Formula  Symmetry  System  Method  Result
cubic GdNiBi  #216  -  r²SCAN  ρ_calc 10.32 g cm⁻³; E_hull (compound itself excluded from the hull) 4 meV/atom; cohesive energy of the solid 4.37 eV/atom
hexagonal CeNiZn  #189  (20-21) surface  r²SCAN  surface formation energy 1.15 J/m^2